Calculated properties

trigonal NaLiZnO2 in P3m1, no. 156, uniaxially strained by -3.6% along [0001]
functional: DFT-r2SCAN
theoretical Eg (direct): 2.373 eV

monoclinic SiSe2 in P21/c, no. 14, -3% uniaxial deformation along [010], cell otherwise fixed
functional: DFT-HSE06
avg. NN distance rNN: 2.278 Å
shortest Se–X distance (X in the first shell): 2.273 Å
first-shell Se bond distance (max.): 2.292 Å

monoclinic TaNb2W3Al2 in C2, no. 5
functional: optB88-vdW
E_form: -0.10 eV/atom

tetragonal ZnTiN2 in I-42d, no. 122
functional: MS1
direction-averaged hole mass mh (harmonic mean): 0.962 m_0